V2Sn2S3Se5 (Cm), 2D sheet, layer number N = 1 by HSE06+D3(BJ) (remark: doubtful: this k-mesh is coarse for a metal) => work function φ 6.19 eV
Zn5S3Se2 (010) (Imm2), t_film = 9.7 Å by DFT-LDA => theoretical E_gap 1.85 eV
Cs2MoOF5, (100)-oriented film, parent-cubic {110} orientation, with a thickness of about 10 Å by GGA-PBEsol => net spin moment 0.11 μB per atom
Sn5Ge7 (P3), Bi_Sn center (next to 1 Ge and 3 Sn), 1 out of 15 by GGA-PBEsol => ΔE_sub 0.54 eV
HfTiN2 (R3m), neutral Hf_Ti center, supercell of 28 atoms by r²SCAN => mean radial shift ⟨Δr⟩ of the defect's first neighbours (negative if inward) 0.080 Å, maximum displacement of a host atom from its unrelaxed position 0.081 Å
Mg5Pt6Al (Immm), Ni_Pt center (13-fold site), 1 out of 12 by HISS => mean density of states in a window of roughly ±0.4 eV centred on EF 0.183 states/eV per atom
AgAlO2 (110) (I-42d), t_film = 10.5 Å by r²SCAN => electron affinity (EA) 4.72 eV
Ta2NbW3 (Cmmm), neutral Nb_W center (next to 2 Nb and 6 Ta), relative to the pure elements, supercell of 36 atoms by GGA-PBEsol => formation energy 0.20 eV
La3NiIn5 (P31m), Sn substituting for In (9-fold site), 1 in 15 by SG4 (remark: doubtful: it includes the strain energy of another functional's geometry) => ΔE_sub -0.62 eV
Hf2CrB6 (P6/mmm), (10-10) surface, 18.4 Å film by SevenNet-0 (machine-learned potential) => surface energy γ 2.86 J m⁻²
HfNiAuAl (P-3m1), Zr substituting for Hf, 1 in 8 by GGA-PBEsol => mean density of states in a window of roughly ±0.4 eV centred on EF 0.453 states/eV per atom
ZrAuCu4 (F-43m), neutral Cu_Zr center, supercell of 24 atoms by DFT-LDA => mean density of states in a window of roughly ±0.4 eV centred on EF 0.457 states/eV per atom